First-principles data

At the DFT-PBEsol level, Fr2AsCl5 [I4mm, tetragonal] shows a volume of 35.4 Å³ per atom. At the PET-OMat-S (machine-learned potential) level, Re4S4Te3Se [R3m, rhombohedral] (+1% equibiaxial strain in (0001)) shows a volume of 21.4 Å³ per atom. At the DFT-HSE06 level, SnGe3Si6 [Imm2] (+3% biaxial strain in the (100) plane) shows a volume of 23.2 Å³ per atom. According to DFT-HSE06, Y2LuAlO [P4/mmm] (at 15 GPa) has a volume of 18.0 Å³ per atom.